First-principles data

* amorphous indium gallium zinc oxide with an atomic ratio of In:Ga:Zn = 2:3:1, O atom (bonded to 2 Ga and 1 Zn; 2.71 Å from the defect) at an O vacancy (charge +2; the missing O was bonded to 2 Ga and 1 Zn; nearest metals Ga at 2.0 Å, Zn at 2.1 Å, Zn at 2.7 Å, Ga at 3.2 Å and Ga at 3.2 Å): r²SCAN (remark: not checked against measurements; a learned potential made the glass; includes a lasting rearrangement of the glass; without the cell's charged background, about 0.2 eV higher per unit of positive charge; with the core hole its sign may differ) initial-state O 1s core-level shift (CLS) from the mean O binding energy in the defect-free film 0.21 eV, ΔEB(O 1s, initial state) with respect to the same site in the defect-free cell 0.35 eV
* gas-phase ion-pair formation e⁻ + V(NtBu)H3 → V(NtBu)H2⁺ (rearranged) + H⁻ + e⁻: B2GP-PLYP-D3(BJ)//ωB97X-D3(BJ) (remark: not checked against measurements; the double hybrid and the other functionals disagree; spin-contaminated) thermochemical threshold at 0 K 8.72 eV
* NiSi2, open step along [11-2] on the (111) surface, fluorite structure, unreconstructed, terrace ending in a whole Si-Ni-Si layer, one layer high, from the vicinal (375) surface with terraces 9.5 Å wide, second lowest-energy edge termination in PBEsol at midway chemical potentials, whose least coordinated atom is Si with 5 neighbours, stoichiometric, mean over the Si atoms with 7 neighbours within 2.80 Å: GGA-PBEsol outward relaxation perpendicular to the vicinal surface relative to the bulk-terminated position -0.01 Å, average change from bulk in the lengths of bonds to neighboring atoms -0.8 %
* Er-substituted polar orthorhombic Hf0.5Zr0.5O2 with Er on 6.25% of cation sites and 1.56% of the O sites vacant to compensate it, clamped to the polar phase's (111) plane at -2% biaxial strain, in its own lowest orientation, one quasi-random Hf15Zr15Er2O63 cell: r2SCAN+rVV10 (remark: not checked against measurements) relative energy with respect to the ferroelectric Pca2_1 film -0.6 meV per formula unit
* Al(CH3)2Cl* → Al(CH3)2* + Cl* on Al/Ni-terminated NiAl(110) with 7.5 Cl per nm² already adsorbed, 0.94 nm² cell: harmonic transition-state theory on optB88-vdW//rev-vdW-DF2 (remark: the same calculation in rev-vdW-DF2 missed its lab check on clean surfaces' barriers; no saddle was found on the path; may be too fast, as any rise to the separated fragments isn't counted) log10 of the reactive sticking probability at 300 °C, assuming no blocking by the layer -11.3
* reaction Co(acac)3* → Co(acac)2* + acac* on Co/Si-terminated CoSi(100) precovered with 2.6 CH3 per nm², 1.56 nm² cell, acac: acetylacetonate: harmonic transition-state theory on r2SCAN+rVV10//rev-vdW-DF2 (remark: the same calculation in rev-vdW-DF2 missed its lab check on clean surfaces' barriers; the surface itself rearranges; DFT didn't follow the whole path; an earlier saddle may be higher; the slab's lower magnetic state isn't used; may be too fast, as any rise to the separated fragments isn't counted) base-10 logarithm of the forward reaction rate constant in s⁻¹ at 200 °C -3.5, base-10 logarithm of the forward reaction rate constant in s⁻¹ at 300 °C -0.7, base-10 logarithm of the forward reaction rate constant in s⁻¹ at 400 °C 1.2
* single Cu adatom at an Sb-substituted B-type step of Cu(111), with every second edge atom replaced by Sb: RPBE (remark: the same calculation in r2SCAN+rVV10 missed its lab check on barriers; the adatom is metastable, as it's lower once it enters or rearranges the surface; it may sink or react before it hops; the added element's arrangement is assumed) hopping barrier for interlayer transport down the step, measured from the upper-edge site 0.783 eV, ΔEES for the hopping mechanism, ETS(descent) − ETS(terrace) 0.699 eV
* monoclinic Ga2O3, indium substitutional on gallium paired with a gallium self-interstitial (In_Ga–Ga_i), in its lowest form at each charge: DD-r2SCAN (remark: not checked against measurements) charge-state +1 relaxation volume, Fermi level pinned to the valence band edge 28.3 Å3, relaxation volume for q = +1, EF at the CBM 35.4 Å3, change in formation energy per unit tensile biaxial strain in the (001) plane for charge state +1 with the Fermi level at the valence band maximum -393 meV/%, formation energy change per unit tensile strain under [100] uniaxial stress, q = +1, EF at the valence band maximum -130 meV/%
* anatase (TiO2), nitrogen substitutional on oxygen (N_O), net spin 1 μB at charge +4 and 2 μB at charge +3, in a metastable form at charge +4: HSE (remark: it has rearranged away from the named sites; one charge is never the lowest (negative U); one vibration describes it poorly; such values missed their lab check) Huang–Rhys factor on the q = +4 potential energy surface, starting from the q = +3 structure 27, 1D effective phonon energy ħΩ, charge +4, +4/+3 CCD 86 meV, 1D effective phonon energy ħΩ, charge +3, +4/+3 CCD 36 meV
* single P atom on free-standing single-layer 1H-WS2 with a monovacancy in the upper S plane, at the transition state for passing through: RPBE-D3(0) on r2SCAN+rVV10 geometries (remark: bonds of the sheet break open; new bonds form within the sheet; a lower path may be missing) total spin magnetic moment 1 Bohr magnetons
* amorphous indium gallium zinc oxide with an atomic ratio of In:Ga:Zn = 2:1:3, O atom (bonded to 2 In and 2 Zn; 3.14 Å from the defect) at an O vacancy holding one H (charge +1; as H on metal; the missing O was bonded to 1 Ga and 3 Zn; nearest metals Zn at 1.8 Å, Zn at 2.0 Å, Zn at 2.3 Å, Ga at 2.9 Å and Zn at 3.4 Å): LAK on r2SCAN geometries (remark: such values missed their lab check; a learned potential made the glass) ¹⁷O quadrupolar coupling constant C_Q 1.41 MHz
* bare monoclinic ZrO2(-111), F atom (bonded to Si; F-Si 1.63 Å) of intact adsorbed SiF4, coverage 0.75 per nm²: PBEsol ΔSCF on r2SCAN+rVV10 geometries (remark: its lab check passed, but had no case like this; at best metastable, as a reacted form is lower) F 1s BE (vs. E_vac of the adsorbate-free surface, one-point calibration to experiment) 690.47 eV
* TiN/o-Hf0.5Zr0.5O2/TiN stack in short circuit ((001)-oriented Pca2_1 film, Ti-terminated (111) electrodes), 8 cation planes thick, ordered alloy, rock-salt TiN strained to fit the film, abrupt single-domain model, polarization counted from cubic fluorite, with Y in place of all the outermost cations and 1/2 O removed for each outermost cation at its top interface, polarized toward the top interface, planes counted from the interface that the polarization points away from: r2SCAN+rVV10 (remark: not checked against measurements) Bader charge averaged over the cations in cation plane 1 2.19 e, Bader charge averaged over the cations in cation plane 2 2.67 e, Bader charge averaged over the cations in cation plane 3 2.67 e, Bader charge averaged over the cations in cation plane 4 2.67 e, Bader charge averaged over the cations in cation plane 5 2.67 e, Bader charge averaged over the cations in cation plane 6 2.67 e
* SiHF3(a) → SiF3(a) + H(a) on the Ir(100) facet: harmonic transition-state theory on r2SCAN+rVV10//rev-vdW-DF2 (remark: the same calculation in rev-vdW-DF2 missed its lab check on barriers; it probably has a faster way to split; no saddle was found on the path; a reactant or product has no intact minimum) lg(k_rev/s⁻¹) at 300 °C, site-normalised, unit coverages -4.3
* the reaction H2* → 2 H* on Al-terminated RuAl(100) precovered with 5.6 I per nm², 1.07 nm² cell: harmonic transition-state theory on optB88-vdW//rev-vdW-DF2 (remark: the same calculation in rev-vdW-DF2 missed its lab check on clean surfaces' barriers; a stray imaginary mode, so a lower structure may lie near) base-10 logarithm of the forward reaction rate constant in s⁻¹ at 200 °C -0.3, base-10 logarithm of the forward reaction rate constant in s⁻¹ at 300 °C 1.4, base-10 logarithm of the forward reaction rate constant in s⁻¹ at 400 °C 2.5
* glassy InGaZnO4, In atom (neighbours O at 2.12, 2.12, 2.13, 2.14 and 2.22 Å; nearest metal Zn at 3.12 Å; 5.06 Å from the defect) at an O vacancy with one H 4.1 Å away (charge 0; as H on metal; the missing O was bonded to 2 In, 1 Ga and 1 Zn; the metals nearest to the vacant site are In at 1.9 Å, In at 2.1 Å, Zn at 2.2 Å, Ga at 3.3 Å and Ga at 3.4 Å): LAK on r2SCAN geometries (remark: not checked against measurements; a learned potential made the glass; it may ionize in a larger cell; the isotropic part lacks core polarization; this form is never the stable one in HSE06) ¹¹⁵In isotropic hyperfine coupling constant 93.0 MHz, smallest-magnitude eigenvalue of the In-115 hyperfine matrix 92.0 MHz, principal ¹¹⁵In hyperfine coupling constant of intermediate magnitude 92.0 MHz, largest-magnitude principal value of the ¹¹⁵In hyperfine tensor 94.0 MHz
* clean Si(111)-(2×2) with adatoms, reaction Al(CH3)3(g) → Al(CH3)2* + CH3* (dissociative adsorption; Al(CH3)2 goes to the Si rest atom and CH3 to the Si adatom) at an adatom and the nearest rest atom (bare Si and bare Si), 1.54 nm² cell: HSE06-D3(BJ)//r2SCAN+rVV10 (remark: not checked against measurements) pre-reaction adsorption energy, negative when bound -1.27 eV, product energy referenced to the separated reactants -2.58 eV
* the reaction Ni(PF3)4* → Ni(PF3)3* + PF3* on Ni/Si-terminated NiSi(111) precovered with 2.6 H per nm², 1.54 nm² cell: RPBE//rev-vdW-DF2 ETS relative to the gas-phase reactant 1.63 eV
* hexagonal BN, carbon substitutional on nitrogen paired with a missing nitrogen atom (C_N–v_N), at the measured lattice, charge +1, spin 1/2, about Cs symmetry, nucleus: B with 1 N at 1.41 Å and 1 C at 1.51 Å, 1.51 Å from the atom with the most spin: HSE ¹¹B nuclear quadrupole coupling eQV_zz/h -4.01 MHz, electric field gradient asymmetry parameter 0.70, ∫(ρ↑ − ρ↓) dV over the atom's Voronoi cell 0.062 electrons, spin-up minus spin-down s occupation in the atom's PAW sphere -0.003 electrons, p-orbital spin population in the atom's PAW sphere 0.019 electrons
* 2H-AlN, chromium substitutional on aluminum (Cr_Al), neutral, 3 unpaired electrons, 1e20 defects/cm³, 300 K, relaxation-time approximation: PBEsol (partly with r2SCAN force constants) + T-matrix and Boltzmann transport (remark: the same calculation in r2SCAN missed its lab check; leaves out scattering by the defect's spin or reorientation; from a small supercell, whose images affect the defect strongly; the force constants are rough; sensitive to a small gap between the defect's levels) frequency below which phonons carry 50% of the heat 6.3 THz, phonon MFP at 50% thermal conductivity accumulation 66 nm
* Si0.5Ge0.5(100)-(2×1), with one H on each dimer atom, etch step (*Ge)GeH3 + *Ge-H → *Ge + *Ge + GeH4(g) (GeH4 leaving, with a neighbour's H; once the site has reacted with 2 H2), 1.22 nm² cell: HSE06-D3(BJ)//r2SCAN+rVV10 (remark: r2SCAN+rVV10 missed its lab check on barriers; one random arrangement of the alloy) E_act 1.74 eV
* gaseous [ZnF2]2, name: zinc difluoride dimer: binary-encounter-Bethe (BEB) theory on G0W0 levels//ωB97X-D3(BJ) (remark: not checked against measurements) electron-impact TICS at 15 eV 0.164 Å², electron-impact TICS at 20 eV 1.50 Å², electron-impact TICS at 30 eV 4.33 Å², electron-impact TICS at 50 eV 7.57 Å², electron-impact TICS at 70 eV 9.09 Å², electron-impact TICS at 100 eV 10.0 Å²
* Al-terminated Al3Ta(110) with subsurface interstitial C, 1.4 C atoms/nm², most stable site 2.15 to 5 Å deep: rev-vdW-DF2 maximum atomic displacement d_max in the host 0.22 Å, elastic energy of the host crystal 0.48 eV
* RuO4 on Ru/Si-terminated RuSi(110) (CsCl type) with 4.1 I/nm² precoverage, 0.97 nm² cell: RPBE//rev-vdW-DF2 (remark: the same calculation in rev-vdW-DF2 missed its lab check on clean surfaces; the surface itself rearranges; the layer rearranges into a higher form than its reference, and a lower one may exist) E_ads (negative if bound) -1.47 eV, ΔE_ads relative to the clean surface (positive = weaker adsorption) 1.68 eV
* antipolar orthorhombic (Pbca) HfO2 co-doped with 6.25 cat.% Y and 6.25 cat.% Ta, clamped to the polar phase's (001) plane at +2% biaxial strain, in its own lowest orientation, one quasi-random Hf28Y2Ta2O64 cell: r2SCAN+rVV10 cell volume divided by the number of cation sites 33.77 Å3, average in-plane stress (positive = tensile, negative = compressive) 7.9 GPa
* orthorhombic ZrSi2 (space group Cmcm, No. 63), Cl_i diffusion, at rest Cl takes a site of Si and pushes that atom out, in the fastest direction, along [100], under 1 bar each of HCl and H2, as if the solution stayed dilute and no compound formed: r2SCAN+rVV10 + harmonic transition-state theory on rescaled r2SCAN geometries and vibrations (remark: not checked against measurements; one saddle of the network is mostly a move of host atoms, with an assumed prefactor; reaching this path from the most stable site may cost more) log₁₀ of the permeability Φ (atoms m⁻¹ s⁻¹) at 100 °C -62.1, log₁₀ of the permeability Φ (atoms m⁻¹ s⁻¹) at 400 °C -26.9, log₁₀ of the permeability Φ (atoms m⁻¹ s⁻¹) at 800 °C -10.4
* HF2⁻/NH4⁺ etching of the Ge-H bond of the Ge(SiH3)3-H cluster (model for SiGe) in water, 3 further explicit waters, etchant at 1 mol/L, its parts already together, direct path with no adduct: LC-ωPBE-D3(BJ)/SMD//B3LYP-D4 (remark: this method missed its lab check; the change with temperature is unreliable; ωB97M-V's barriers for Ge and SiGe are far above those from measured etch rates) log10 k (Eyring, per bond, k in s⁻¹, 80 °C, 1 M preassociated etchant) -9.1
* amorphous SiO2 with a surface OH density of 4.1 nm⁻², band of the bend of CH bonded to two C and Hf (the 2nd highest in wavenumber of 6 such; one mode per cell) at the reacting site before the step O-H* + (O)2Hf(C5H5)(NMe2)* → (O)3Hf(C5H5)* + HNMe2 (earlier: HfCp(NMe2)3 binds at O-H and loses NMe2 as HNMe2, then the grafted group loses NMe2 as HNMe2 to another O-H), 1.5 nm² cell: GGA-PBEsol (remark: such values missed their lab check in r2SCAN+rVV10; one small patch, and a learned potential made the glass) harmonic frequency ω 1228 cm-1
* amorphous In-Zn-O with In:Zn = 1:1, O atom (bonded to 1 In and 2 Zn; to 2 In and 2 Zn without the defect; 2.90 Å from the defect) at an O vacancy (charge 0; the missing O was bonded to 1 In and 2 Zn; nearest metals In at 1.2 Å, Zn at 1.8 Å, Zn at 1.8 Å, In at 3.4 Å and Zn at 3.5 Å): HSE06 on r2SCAN geometries (remark: such values missed their lab check; a learned potential made the glass) ¹⁷O quadrupolar coupling constant C_Q 3.81 MHz
* bare TiN(100), C atom (in C2H6Ga; bonded to 3 H and Ga; one of 2 alike) of the adsorbed product of the step GaMe3 → GaMe2* + Me*, coverage 0.86 per nm²: r2SCAN ΔSCF on r2SCAN+rVV10 geometries (remark: its lab check passed, but had no case like this; the program warned about the relaxation's electronic state; the product may have lower forms) EB(C 1s) (EF = 0, calibrated to one experimental line) 284.08 eV
* ligand-exchange pathway from Pt(CH3)2F4 + Al(CH3)3 to Pt(CH3)3F3 + Al(CH3)2F in the gas phase: PW6B95-D3(BJ)//ωB97X-D3(BJ) (remark: not checked against measurements) enthalpy of the singlet transition state relative to the separated reactants at 298 K 22.6 kJ mol⁻¹
* 4H-SiC (space group P63mc), C on Si's site next to O on C's site, 4H polytype, charge +1, Cs symmetry: r²SCAN average C–C bond length over 3 bonds to the defect C 1.576 Å, mean O–Si distance (defect O to 3 Si neighbours) 1.836 Å, total spin magnetic moment 1 Bohr magnetons